Computed values

Within r2SCAN+rVV10, a 4-atom Cu cluster on Si(100)-(2×1), with one NH2 and one H on each dimer, and every NH2 on the same side of the row (remark: this method missed its lab check; reactions weren't searched for, so a lower one may exist) is found to have a relative energy of the surface-bond-cleaving geometry versus the lowest-lying intact geometry of -1.26 eV. a 4-atom Mg cluster on bare wurtzite ZnO(10-10) was studied in r2SCAN+rVV10 (remark: this method missed its lab check; reactions weren't searched for, so a lower one may exist), where its relative energy of the surface-bond-cleaving geometry versus the lowest-lying intact geometry equals -1.16 eV. Within r2SCAN+rVV10, a 4-atom Mn cluster on Ru(0001) covered by a full monolayer of H in fcc hollow sites (remark: this method missed its lab check; reactions weren't searched for, so a lower one may exist) is found to have a relative energy of the surface-bond-cleaving geometry versus the lowest-lying intact geometry of -1.13 eV. a 5-atom tantalum cluster adsorbed on the α-cristobalite SiO2(101) surface bearing 2.4 trimethylsiloxy and 2.4 OH groups per nm² was studied in r2SCAN+rVV10 (remark: this method missed its lab check; reactions weren't searched for, so a lower one may exist), where its relative energy of the surface-bond-cleaving geometry versus the lowest-lying intact geometry equals -6.07 eV.